Calculated properties

r2SCAN run on PtCs₂H₄ (P4₂/mnm), neutral Ptᵢ, supercell size: 28 atoms, reference: pure elements finished: E_form = 1.36 eV
r2SCAN run on Nb₂PdSe₆ (C2/m), neutral Nbᵢ, supercell size: 27 atoms, reference: pure elements (remark: doubtful: it includes the strain energy of another functional's geometry) finished: E_form = 0.49 eV
PET-OMat-S (machine-learned potential) run on VMo3Ga2C2 (P3m1), neutral C vacancy (next to 6 Mo), 32-atom cell, from the pure elements finished: E_form = 0.23 eV
HSE06 run on Si2GeSn (P-3m1), neutral Si vacancy (next to 3 Ge and 1 Si), 32-atom cell, from the pure elements (remark: doubtful: it includes the strain energy of another functional's geometry) finished: E_form = 2.85 eV
r2SCAN run on Y₈C₃N (R3̄m), neutral V_Y (next to 2 C and 1 N), supercell size: 24 atoms, reference: pure elements finished: E_form = 3.26 eV
PET-OMat-S (machine-learned potential) run on RhMn₃Nb₂ (P6₃/mmc), neutral V_Mn, supercell size: 36 atoms, reference: pure elements finished: E_form = 1.99 eV
r2SCAN run on CsHSe (P1̄), neutral V_Cs, supercell size: 36 atoms, reference: pure elements finished: E_form = 3.89 eV
HSE06 run on Ba5InAl5 (P-6m2), neutral H interstitial, 33-atom cell, from the pure elements (remark: doubtful: it includes the strain energy of another functional's geometry) finished: E_form = -0.51 eV